| Crystal | Space group | System | Functional | Remark | Effective mass of electrons [m_e] |
|---|---|---|---|---|---|
| Ag1 I2 In1 | - | free-standing 2D crystal, uniaxial Δa/a0 = +1.6%, with a the shortest lattice vector | GGA-PBE | doubtful: the k-points may have missed a band edge, or a crossing of bands | 0.60 |
| beta-LiAsSe2 | - | - | r²SCAN | doubtful | 0.27 |
| ordered WS1.75Te0.25 | Cm | +1.6% [100] uniaxial strain, lateral dimensions fixed | vdW-DF2 | - | 0.68 |
| S4 Se2 Sn3 | Cm | (001)-plane biaxial strain: -2.25%, cell clamped out of plane | DFT-LDA | doubtful | 0.29 |